DFT results

HCl* → Cl* + H* on Cl-precovered Rh(111) (7.0 Cl atoms/nm²), 1.01 nm² cell; harmonic transition-state theory on RPBE//rev-vdW-DF2 (remark: any barrier to entering the layer is left out); log10 of the reaction probability per collision from the gas (300 °C, if the layer doesn't block it): -9.5
the reaction N2H4* → NH2NH* + H* on Mo(110) precovered with 8.9 Cl per nm², 1.12 nm² cell; harmonic transition-state theory on r2SCAN+rVV10//rev-vdW-DF2 (remark: the same calculation in rev-vdW-DF2 missed its lab check on clean surfaces' barriers; the barrier may be too high, as the path starts above the reactants' lowest state; the layer rearranges into a higher form than its reference, and a lower one may exist); log10 of the reaction probability per collision from the gas (300 °C, if the layer doesn't block it): -8.2
reaction Ru(tmm)(CO)3* → Ru(tmm)(CO)2* + CO* on Ru(0001) precovered with 7.5 H per nm², 1.59 nm² cell, tmm: trimethylenemethane; harmonic transition-state theory on r2SCAN+rVV10//rev-vdW-DF2 (remark: the same calculation in rev-vdW-DF2 missed its lab check on clean surfaces' barriers; no saddle, as the path falls straight to the products; may be too fast, as any rise to the separated fragments isn't counted); log10 of the reaction probability per collision from the gas (300 °C, if the layer doesn't block it): 0.0
the reaction Ir(MeCp)(chd)* → Ir(chd)* + (MeCp)* on Ir(111) precovered with 5.0 O per nm², 1.61 nm² cell, chd: 1,3-cyclohexadiene; harmonic transition-state theory on rev-vdW-DF2 (remark: this method missed its lab check on clean surfaces' barriers; the barrier may be too high, as the path starts above the reactants' lowest state; any barrier to entering the layer is left out; DFT didn't follow the whole path; may be too fast, as any rise to the separated fragments isn't counted); log10 of the reaction probability per collision from the gas (300 °C, if the layer doesn't block it): -0.2
reaction HCl* → Cl* + H* on Si-terminated tetragonal MoSi2(112) precovered with 3.2 CH per nm², 1.24 nm² cell; harmonic transition-state theory on RPBE//rev-vdW-DF2 (remark: any barrier to entering the layer is left out); log10 of the reaction probability per collision from the gas (300 °C, if the layer doesn't block it): -2.9